We ran HSE06 on Cu_{Ga} in corundum-type Ga2O3 (site fraction 1/16) and found that its computed occupied-unoccupied gap is 2.939 eV, its net spin magnetisation per cell is 2 Bohr magnetons and its largest on-site spin moment is 1.105 Bohr magnetons.
When the (11-20) face of TiNiAl2 (space group P3m1) (8.4-Å-thick slab) is calculated with HSE06, the DOS near EF (about ±0.2 eV) is 0.498 states/eV per atom.